{"formula": "ZrTi", "sg": "C2/m", "xc": "EAM (force field)", "energy of mixing from Zr and Ti in the P63/mmc structure [meV/atom]": -100.8}